Simulation summary

Compound & Space group & System & Functional & Remark & Result \\
\hline
Si2CN4 & Aea2 & Ru interstitial & HSE06 & a lower state may be missing; a charge may not be stable; the carriers may be the host's own; this method missed its lab check & most positive stable charge 3 e \\
amorphous In-Ga-O with In:Ga = 3:1 & - & O atom (bonded to 2 In and 1 Ga at 1.94 to 2.09 Å), defect-free, melt-quenched sample 7 & HSE06 on r2SCAN geometries & such values missed their lab check; a learned potential made the glass & NQCC C_Q for ¹⁷O 5.42 MHz \\
uncovered (110) face of tungsten & - & Br atom (bonded to H, and to 2 W of the surface) of intact adsorbed HBr, θ = 0.88 nm⁻² & r2SCAN ΔSCF on r2SCAN+rVV10 geometries & its lab check passed, but had no case like this; at best metastable, as a reacted form is lower & Br 3d5/2 core-level binding energy relative to E_F (calibrated against one experimental peak) 71.02 eV \\
gas-phase dissociation Fe(CO)3(thf)⁺ → Fe(CO)2(thf) + CO⁺ & - & thf: tetrahydrofuran & ωB97M-V//ωB97X-D3(BJ) & not checked against measurements; a ground state's spin is unsure; spin-contaminated & dissociation energy at 0 K 9.69 eV \\
HfS2 (P-3m1) with As on 1.04% of the S sites (3.1×10²⁰ cm⁻³) & - & bulk layered crystal, periodic array of neutral dopants, at the undoped r2SCAN+rVV10 lattice, no spin-orbit coupling & LAK on r2SCAN+rVV10 geometries & not checked against measurements; the valence band edge is ill-defined & calculated centre of gravity of the majority-spin impurity band in the band gap above the top of the valence band 0.05 eV; calculated energy of the in-gap impurity band bottom in the majority-spin channel with respect to the valence band edge 0.00 eV; calculated top of the majority-spin in-gap impurity band relative to the VBM 0.13 eV; fractional occupancy f of the majority-spin impurity band within the gap 100 %; fraction of the majority-spin in-gap impurity band localized on As 20 %; weight on the first coordination shell of As of the majority-spin impurity band (IB) within the bandgap 10 % \\
MoO2F2* → MoO2F* + F* on Mo(110) already carrying 14.3 × 10¹⁴ Al adatoms/cm² & - & periodic surface cell of 1.12 square nanometres & optB88-vdW//rev-vdW-DF2 & the same calculation in rev-vdW-DF2 missed its lab check on clean surfaces' barriers & E_TS relative to the gas-phase reactant -3.50 eV; change in apparent activation energy relative to the clean surface, both measured from the gas phase 0.17 eV \\
HfO2 (polar orthorhombic Pca2₁) doped with Li on 6.25% of the cation sublattice and charge-balanced by vacancies on 4.69% of O sites & - & stress-free, single Hf30Li2O61 special quasirandom structure, collective polarization reversal through the nonpolar tetragonal intermediate & r2SCAN+rVV10 & the tetragonal structure is distorted & saddle-point volume per cation site 33.20 Å3; calculated energy gap (at the transition state) 4.64 eV \\
HfSiO4 & I41/amd & Zn on Hf's site, net spin 1 μB at charge +1 and 0 μB at charge 0 & HSE06 & the same atoms are lower as another defect; such values missed their lab check & accepting-mode phonon energy ħΩ for charge state +1, along the +1/0 configuration coordinate 26 meV; relaxation energy in charge state 0, from the equilibrium geometry of charge state +1 1.43 eV; Huang–Rhys factor for lattice relaxation after the charge-state change +1 → 0, evaluated in charge state 0 39; accepting-mode phonon energy ħΩ for charge state 0, along the +1/0 configuration coordinate 31 meV; emission FWHM at 0 K for electron capture in charge state +1 0.59 eV \\
amorphous phase of InGaZnO4 (270 K/ps quench) & - & O atom (bonded to 2 In and 2 Zn; 3.06 Å from the defect) at an O vacancy with one H 2.7 Å away (charge -1; as H on metal; the missing O was bonded to 1 In, 1 Ga and 1 Zn; the metals nearest to the vacant site are In at 1.3 Å, Ga at 1.6 Å, Zn at 2.7 Å, In at 3.1 Å and Ga at 3.4 Å) & HSE06 on r2SCAN geometries & such values missed their lab check; a learned potential made the glass; metals trap two of the electrons, and in HSE06 such forms are almost never as stable as charge +1; the sign means little, as η is near 1 & NQCC C_Q for ¹⁷O 2.06 MHz \\
alpha-quartz SiO2 & P3221 & complex formed by Ge on the Si site and a K interstitial, charge 0, spin 1/2, about C1 symmetry, nucleus: O with 1 Si at 1.59 Å, 1 Ge at 1.90 Å and 1 K at 2.56 Å, 1.9 Å from the atom with the most spin & PBEsol on HSE06 geometries & this charge is never the stable one & isotropic ¹⁷O hyperfine constant A_iso -141 MHz; anisotropic ¹⁷O hyperfine coupling constant b (A∥ = a + 2b) -25.1 MHz; ¹⁷O quadrupole coupling constant -4.18 MHz; atomic spin population (Voronoi partitioning) 0.168 electrons \\
lone Zn ad-atom on Rh(111) & - & - & PBEsol & - & nearest-neighbour distance to Rh at the preferred adsorption site 2.49 Å; h_ad at the global-minimum site (zero at the clean surface's outermost atom) 1.93 Å; Bader charge at the preferred adsorption site 0.34 e; adatom local spin magnetic moment, magnitude, by Hirshfeld analysis at the energetically most favourable site 0.00 Bohr magnetons; E_hcp − E_fcc -0.014 eV \\
wurtzite Al0.67Sc0.33N(0001) film sandwiched between two Mo(110) electrodes under short-circuit boundary conditions & - & 8 cation planes thick, ordered alloy with zigzag chains of the rarer cation, bcc Mo strained to fit the film, single domain, with In in place of all the outermost cations at its top interface, polarized away from the top interface, planes counted from the interface that the polarization points away from & r2SCAN+rVV10 & not checked against measurements; an interface reacted & N(E_F) in cation plane 7 0.012 per eV per cation; N(E_F) in cation plane 8 0.055 per eV per cation \\
bare InSb(110) surface & - & reaction GaCl3(g) → GaCl2* + Cl* (dissociative adsorption; GaCl2 goes to the Sb atom and Cl to the In atom) at two bonded surface atoms (bare In and bare Sb), 1.80 nm² simulation cell & RPBE//r2SCAN+rVV10 & not checked against measurements & adsorption energy before reaction (negative if bound) -1.00 eV; reaction energy with the separated reactants as the zero of energy, to the product -0.55 eV \\
an As vacancy near the interface of Al2O3 on In0.5Ga0.5As(110) & - & 7.1 Å into the In0.5Ga0.5As from interface 1, the upper (110) face of In0.5Ga0.5As against Al2O3, at a site bonded to 2 Ga + 2 In & TASK & one site in one model; shallow levels aren't counted & equilibrium trap charge state with the Fermi level at E_v of In0.5Ga0.5As 1 e; lowest-energy charge state with the Fermi level at the In0.5Ga0.5As CBM -1 e \\
diamond cubic Si & Fd-3m & complex formed by a substitutional In atom and a substitutional Se atom, total spin moment of 0 μB in the +1 charge state and 1 μB in the 0 charge state & HSE06 & such values missed their lab check & relaxation energy in charge state +1, from the equilibrium geometry of charge state 0 0.05 eV; Huang–Rhys factor for lattice relaxation after the charge-state change 0 → +1, evaluated in charge state +1 3.2; accepting-mode phonon energy ħΩ for charge state +1, along the +1/0 configuration coordinate 16 meV; relaxation energy in charge state 0, from the equilibrium geometry of charge state +1 0.04 eV; Huang–Rhys factor for lattice relaxation after the charge-state change +1 → 0, evaluated in charge state 0 2.9; accepting-mode phonon energy ħΩ for charge state 0, along the +1/0 configuration coordinate 15 meV \\
Ag at the Mo/TaN coincidence phase boundary, (110) plane of Mo against the N-terminated (0001) plane of WC-type TaN & - & Γ = 1/1.05 atoms/nm², 15:14 interface supercell, twisted by 0.4°, TaN lattice strained 1.4% and -0.7% & r2SCAN & not checked against measurements; an idealized interface, with no sites tried inside the TaN; the fracture surfaces are metastable & ΔE_seg^s, bulk Mo substitutional site → Mo fracture surface (negative if segregation is favored) -2.36 eV \\